* low quartz (SiO$_{2}$), C$_{\mathrm{O}}$–Ge$_{\mathrm{Si}}$ complex, charge -1, spin 1/2, about C1 symmetry, nucleus: O with 2 Si at 1.60 to 1.65 Å, 2.81 Å from the atom with the most spin: DD-PBE0 on HSE06 geometries isotropic ¹⁷O hyperfine coupling a -8.93 MHz, axial ¹⁷O hyperfine coupling b (A∥ = a + 2b) -4.78 MHz, quadrupole coupling eQVzz/h of ¹⁷O -5.14 MHz, net spin on the atom (in its Voronoi cell) 0.028 electrons
* the reaction Ni(tmeda)Cl2* → Ni(tmeda)Cl* + Cl* on Ni-terminated δ-Ni2Si(100) (axes b < a < c), tmeda: tetramethylethylenediamine: rev-vdW-DF2 (remark: this method missed its lab check) activation barrier from the adsorbed reactant 0.33 eV, energy of the transition state relative to the gas-phase reactant -2.26 eV
* clean NiO(100) slab, reaction Ni* + H(Me2amd)(g) → Ni(Me2amd)* + H* (on O) (Me2amd = N,N'-dimethylacetamidinate) at a top Ni atom (originally bonded to 5 O), periodic surface cell, 1.38 nm² in area: r²SCAN+rVV10 (remark: not checked against measurements) reaction energy of the ligand's uptake -1.38 eV
* Si$_{32}$C$_{16}$O$_{48}$H$_{32}$ model of organosilicate glass (SiCOH) in which one bridge in four is CH$_{2}$, reaction Si-C + HF → Si-F + H-C of one molecule with one Si-C bond, TS at a single typical site (before reaction: bond length 1.86 Å, Si under attack with 2 O and 2 C neighbors, departing C with 2 H and 2 Si at 107°, 110° and 115° to the bond): r²SCAN+rVV10 (remark: the glass is a bond-switching model) imaginary wavenumber with the rest of the glass held still 483 cm-1, distance from the attacked Si to the leaving C 2.15 Å, distance from the attacked Si to the molecule's F 2.01 Å, distance from the molecule's F to the transferred H 1.29 Å, distance from the leaving C to the transferred H 1.24 Å
* N-vacancy defect near the interface between Si$_{4}$O$_{5}$N$_{2}$ and Si(001), 3.7 Å into a-Si$_{4}$O$_{5}$N$_{2}$ from interface 2, 3 Si neighbors, E$_{F}$ = E$_{VBM}$(Si), N$_{2}$ molecule reference: HISS (remark: one site in one model; not checked against measurements) formation energy (charge 0) 5.55 eV, formation energy (charge -1) 6.64 eV
* product complex of the gas-phase reaction Al(CH3CH(CH3)O)(CH3)2 + SiCl(OSiH3)3 → Al(CH3)2Cl + Si(OSiH3)3(OCH(CH3)2), singlet; second reactant: a molecular model of a chloride; surface modeled: silica: ωB97X-D3(BJ) entropy at 298 K and 1 bar relative to the separated reactants -254.0 J/(mol K), total Hirshfeld charge on the first reactant's atoms 0.09 e
* gaseous InCl(AsH3)⁺, doublet, cation of: (arsine)chloroindium: ωB97X-D3(BJ) In-Cl distance 2.290 Å, In-As distance 2.734 Å, As-In-Cl angle 103 degrees
* a-Si$_{3}$N$_{4}$ slab terminated by NH$_{2}$ (4.3 nm⁻²) and NH (4.3 nm⁻²), reaction N-H* + BCl3 → N-BCl2* + HCl, 1.16 nm² surface unit cell, gas-phase pressure of 10 Pa: transition-state theory on optB88-vdW//r²SCAN+rVV10 (remark: r2SCAN+rVV10 missed its lab check on sticking probabilities; includes a surface proton's move; its edge-sharing tetrahedra may be unusually reactive; one patch of a glass that a learned potential made; the slab has a lower form) Arrhenius activation energy of the reaction from the adsorbed state (250 °C) 0.47 eV, log10 of the rate constant of the reaction from the adsorbed state in s⁻¹ (250 °C) 7.5
* TiGe$_{2}$ (Fddd, #70), shear displacement by [010] across the (001) plane, 2.19 Å gap between the atomic planes sheared past each other, unit cell with b < a < c: LDA on r²SCAN geometries (remark: not checked against measurements) unstable stacking fault energy (relaxed only along the normal) 1671 mJ/m²
* the gas-phase ion-pair formation e⁻ + SiH2Br2 → SiHBr2⁺ + H⁻ + e⁻: PBE0-D3(BJ)//ωB97X-D3(BJ) (remark: not checked against measurements) thermochemical threshold energy at 0 K 10.72 eV
* electron attachment to an isolated AlCl2(OCH2CF3) molecule with dissociation into neutral AlCl2 and the OCH2CF3⁻ anion: PBE0-D3(BJ)//ωB97X-D3(BJ) (remark: not checked against measurements) thermochemical threshold energy at 0 K 2.40 eV
* gas-phase reaction InCl2(NH2) → InCl(NH2) + Cl: ωB97M(2)//PBE0-D3(BJ) (remark: not checked against measurements) bond dissociation enthalpy at 298 K 377.7 kJ/mol